We ran r²SCAN+rVV10 on As4 Os1 (P21/c) and found that its volume is 18.7 Å³ per atom.

We ran a constant relaxation time in r²SCAN with spin-orbit coupling on Cu3 K3 S7 W2 (P21) (temperature: 300) and found that its Seebeck coefficient without doping at 300 K is -58 μV/K.

When H4 Li2 O6 Te1 (P1) is calculated with DFT-HSE06, the calculated least direct gap is 5.24 eV.

We ran DFT-r2SCAN on Ir3 Sc4 Sn1 (P4/mmm) and found that its formation energy is -0.92 eV per atom.

When Ca1 Se5 Si2 (Pbam) is calculated with DFT-r2SCAN, the magnetic moment is 0.00 μB per atom.

We ran r²SCAN+rVV10 on As1 Zr2 (001) (P4/nmm) and found that its surface energy is 0.83 J/m².

When Ba3HgSnSe2S2F4 (C2221) is calculated with DFT-r2SCAN, the magnetic moment is 0.00 μB per atom.

We ran r²SCAN+rVV10 on trigonal yttrium oxysulphide and found that its binding energy of a hydrogen-like donor is 74.86 meV, its orbital radius of a hydrogen-like donor is 7.5 Å and its static permittivity that screens a point charge is 12.9.

When lutetium molybdate (C2/c) is calculated with DFT-r2SCAN, the formation energy is -2.70 eV per atom.

When Au3 Cu1 Ti4 (P4mm) is calculated with DFT-r2SCAN, the density is 10.86 g/cm³, the energy above competing phases is 11 meV/atom, the cohesive energy is 4.50 eV/atom and the states at Fermi level is 0.51 per eV per atom.

When the neutral La vacancy in Ge3 Ir1 La2 (Fmmm) is calculated with r²SCAN+rVV10, the change of the net moment by a vacancy is 0.00 μB.

When CsCl-type LuPd is calculated with r²SCAN+rVV10, the density is 11.90 g/cm³, the energy above competing phases is -52 meV/atom, the cohesive energy is 5.46 eV/atom and the states at Fermi level is 0.51 per eV per atom.

We ran DFT-PBEsol on Au1 Cs2 In4 Tl2 (I4/mmm) and found that its magnetic moment is 0.00 μB per atom.

We ran DFT-HSE06 on Sr2RuO5 (Pnma) and found that its calculated band gap is 1.54 eV.

When Be1 Ca2 N2 (010) (Ibam) is calculated with DFT-r2SCAN, the surface energy is 0.77 J/m².

We ran PBEsol+DMFT at 1200 K, paramagnetic on PbVO3 (P4mm) (double counting: following, kelvin: 1200) and found that its paramagnet's gap by DMFT is 0.4 eV, its paramagnet's largest lasting local moment along one axis by DMFT is 1.00 μB and its largest instantaneous local moment along one axis by DMFT is 1.58 μB.

When Al4 Cd1 P4 Se1 (R3m) is calculated with DFT-r2SCAN, the formation energy is -0.72 eV per atom.

When Al1 Cu3 Ni2 Pt8 Zn2 (P4/mmm) is calculated with DFT-r2SCAN, the density is 15.43 g/cm³, the energy above competing phases is 15 meV/atom, the cohesive energy is 4.98 eV/atom and the states at Fermi level is 0.48 per eV per atom.

We ran DFT-HSE06 on Au1 Bi12 O28 Ta3 (P1) and found that its volume is 14.9 Å³ per atom.

We ran r²SCAN+rVV10 on Al1 Cs1 N5 Si2 Ta1 (P3) and found that its density is 4.10 g/cm³, its energy above competing phases is 111 meV/atom, its cohesive energy is 5.85 eV/atom and its states at Fermi level is 0.27 per eV per atom.

When aluminum monotelluride (C2/m) is calculated with r²SCAN+rVV10, the density is 4.07 g/cm³, the energy above competing phases is 3 meV/atom and the cohesive energy is 3.56 eV/atom.

We ran DFT-HSE06 on Cu2 O4 Sr1 (I41/a) and found that its volume is 12.0 Å³ per atom.

When Au1 Cs2 H2 (111) (I4/mmm) is calculated with r²SCAN+rVV10, the surface energy is 0.24 J/m².

We ran r²SCAN+rVV10 on Al1 In1 Rh2 (Fm-3m) and found that its formation energy is -0.76 eV per atom.

When Al2 Cu1 N4 P1 (112) (I-4) is calculated with DFT-r2SCAN (remark: may be polar), the surface energy is 2.60 J/m².

We ran r²SCAN+U, of the electrons alone, at long wavelengths on O5 Tl4 W1 (I4) and found that its refractive index is 2.637 and its birefringence is 0.051.

We ran DFT-r2SCAN on Sc5HfSe8 (Immm) and found that its density is 5.43 g/cm³, its energy above competing phases is 7 meV/atom, its cohesive energy is 5.21 eV/atom and its states at Fermi level is 0.42 per eV per atom.

We ran DFT-r2SCAN on LiAg23RuSb7O32 (C2) (remark: the magnetic order is undecided) and found that its magnetic moment is 0.05 μB per atom.

We ran DFT-r2SCAN on C6 Cs1 (R-3m) and found that its elongation of the equilibrium shape is 1, its share of the equilibrium shape on its main form of face is 86 % and its mean surface energy of the equilibrium shape is 0.26 J/m².

We ran DFT-r2SCAN on ScMnB4 (Pbam) (elements: metals) and found that its energy of the cheapest swap of two unlike atoms is 4.52 eV.

When Se31 Sr32 (Pm-3m) is calculated with DFT-r2SCAN, the volume is 31.3 Å³ per atom.

When F7 Tl2 V1 (Fd-3m) is calculated with DFT-r2SCAN, the volume is 18.9 Å³ per atom.